Calculated properties

Task: estimate the r2SCAN result for Ni<sub>i</sub> in Si (minimum-energy geometry along the jump path) (remark: a rival form or path lies close; this method missed its lab check).
Answer: relaxation volume (charge 0) 4.4 Å³

Q: What does DD-r2SCAN give for the B<sub>Si</sub>–Cu<sub>i</sub> complex in α-quartz SiO<sub>2</sub> (space group P3<sub>2</sub>21, #154) (ground-state configuration in each charge state) (remark: not checked against measurements)?
A: The relaxation volume (charge 0) is -5.6 Å³, the slope of the formation energy with tensile biaxial strain in the (001) plane (charge 0) is 3 meV/%, the slope of the formation energy with tensile strain under uniaxial stress along [100] (charge 0, minimum over orientations) is -23 meV/% and the slope of the formation energy with tensile strain under uniaxial stress along [100] (charge 0, maximum over orientations) is 13 meV/%.

Q: What does DD-r2SCAN give for the B<sub>Si</sub>–F<sub>C</sub> complex in 4H-SiC (ground-state configuration in each charge state) (remark: not checked against measurements)?
A: The relaxation volume (charge 0) is -1.2 Å³, the slope of the formation energy with tensile biaxial strain in the (001) plane (charge 0) is 127 meV/%, the slope of the formation energy with tensile strain under uniaxial stress along [100] (charge 0, minimum over orientations) is -31 meV/% and the slope of the formation energy with tensile strain under uniaxial stress along [100] (charge 0, maximum over orientations) is 214 meV/%.

Q: What does DD-r2SCAN give for Ag<sub>Zr</sub> in baddeleyite (ZrO<sub>2</sub>) (ground-state configuration in each charge state) (remark: not checked against measurements)?
A: The relaxation volume (charge -3, Fermi level at the valence band top) is 12.5 Å³, the relaxation volume (charge -3, Fermi level at the conduction band bottom) is 11.6 Å³, the slope of the formation energy with tensile biaxial strain in the (001) plane (charge -3, Fermi level at the valence band top) is -312 meV/% and the slope of the formation energy with tensile strain under uniaxial stress along [100] (charge -3, Fermi level at the valence band top) is -168 meV/%.

Q: What does HSE06 give for the H<sub>i</sub>–O<sub>i</sub> complex in zinc-blende Si<sub>0.5</sub>Ge<sub>0.5</sub> (space group F-43m, #216) (ordered alloy, ground-state structure in each charge state) (remark: not checked against measurements)?
A: The relaxation volume (charge -1, Fermi level at the valence band top) is 11.6 Å³, the relaxation volume (charge -1, Fermi level at the conduction band bottom) is 14.4 Å³, the slope of the formation energy with tensile biaxial strain in the (001) plane (charge -1, Fermi level at the valence band top, minimum over orientations) is -81 meV/%, the slope of the formation energy with tensile biaxial strain in the (001) plane (charge -1, Fermi level at the valence band top, maximum over orientations) is -75 meV/%, the slope of the formation energy with tensile strain under uniaxial stress along [110] (charge -1, Fermi level at the valence band top, minimum over orientations) is -88 meV/% and the slope of the formation energy with tensile strain under uniaxial stress along [110] (charge -1, Fermi level at the valence band top, maximum over orientations) is 10 meV/%.

Q: What does PBEsol give for a substitutional vanadium impurity in Ru (remark: this method missed its lab check)?
A: The relaxation volume is -0.5 Å³, the slope of the formation energy with tensile biaxial strain in the (001) plane is 22 meV/% and the slope of the formation energy with tensile strain under uniaxial stress along [100] is 8 meV/%.

Task: estimate the r2SCAN result for oxygen displaced off-center from the iridium lattice site in cubic intermetallic IrAl (space group Pm-3m, #221).
Answer: relaxation volume (216-site supercell) -2.6 Å³, distance from the defect atom to the nearest Al atom 2.00 Å, displacement of the O defect atom from the center of its site 1.17 Å and Bader charge of the O defect atom -1.66 e

Q: What does PBEsol give for the Si<sub>Al</sub>–V<sub>Al</sub> complex in theta-Al<sub>2</sub>O<sub>3</sub> (minimum-energy geometry along the jump path) (remark: a rival form or path lies close; not checked against measurements)?
A: The relaxation volume (charge -2, Fermi level at the valence band top) is -2.4 Å³ and the relaxation volume (charge -2, Fermi level at the conduction band bottom) is -16.8 Å³.